Simulation summary

ωB97X-D3(BJ) gives gaseous SiCpH3⁻ (doublet, anion of: (cyclopentadienyl)silane) (remark: the ion is at best metastable) a Hirshfeld atomic charge of Si of 0.05 e, a Hirshfeld partial charge on the cyclopentadienyl (Cp) ligand of -0.68 e, an algebraically smallest Hirshfeld (stockholder) charge on one hydrogen atom bound solely to the central silicon of -0.15 e, a highest Hirshfeld (stockholder) charge on a single-atom hydrogen ligand of the silicon center of -0.09 e, a Hirshfeld ρ_s(Si) of 0.60 and a Hirshfeld spin density on the cyclopentadienyl ligand of 0.28. ωB97X-D3(BJ) predicts that gaseous Si(OMe)(OEt)⁺ (doublet, cation of: ethoxo(methoxo)silicon) has a Hirshfeld atomic charge of Si of 0.76 e, a q_Hirshfeld(OMe) of 0.10 e, a Hirshfeld charge on the ethoxy ligand of 0.14 e, a Hirshfeld ρ_s(Si) of 0.70, a Hirshfeld spin on the OMe ligand of 0.14 and an ethoxy group spin population (Hirshfeld) of 0.16. ωB97X-D3(BJ) predicts that gaseous SiH2(OiPr)⁺ (singlet, cation of: dihydrido(isopropoxo)silicon) has a Hirshfeld atomic charge of Si of 0.81 e, a net Hirshfeld charge on each monatomic H ligand of the central Si of 0.01 e and an OiPr Hirshfeld charge of 0.17 e. ωB97X-D3(BJ) gives gaseous SiCl2(PH3)⁺ (doublet, cation of: dichloro(phosphine)silicon) a Hirshfeld atomic charge of Si of 0.37 e, a Hirshfeld atomic charge of each Cl of 0.01 e, a phosphine ligand charge (Hirshfeld) of 0.61 e, a Hirshfeld ρ_s(Si) of 0.65, a Hirshfeld spin population ρ_spin of each Cl of 0.11 and a Hirshfeld ρ_spin(PH₃) of 0.12. ωB97X-D3(BJ) predicts that gaseous SiF3(acac) (name: (acetylacetonato)trifluorosilane) has a Hirshfeld atomic charge of Si of 0.55 e, a least positive Hirshfeld partial charge among the fluorine atoms of -0.25 e, a most positive fluorine Hirshfeld atomic charge of -0.21 e and a Hirshfeld charge of the acetylacetonate ligand of 0.12 e. ωB97X-D3(BJ) predicts that gaseous SiH(NH2)2⁺ (singlet, cation of: diamidohydridosilicon) has a Hirshfeld atomic charge of Si of 0.74 e, a Hirshfeld partial charge on the terminal hydrogen bound to the central silicon of 0.02 e and a net Hirshfeld charge per NH₂ group of 0.12 e. ωB97X-D3(BJ) predicts that gaseous SiMe (name: methylsilicon) has a Hirshfeld atomic charge of Si of 0.11 e, a methyl ligand Hirshfeld charge q(Me) of -0.11 e, a Hirshfeld ρ_s(Si) of 0.90 and a Hirshfeld-partitioned spin population of the methyl fragment of 0.10. ωB97X-D3(BJ) gives gaseous Si(OMe)3⁻ (singlet, anion of: trimethoxosilicon) a Hirshfeld atomic charge of Si of 0.01 e, a lowest charge on any coordinated methoxy group from Hirshfeld population analysis of -0.34 e and a highest Hirshfeld charge on a methoxy ligand of -0.33 e.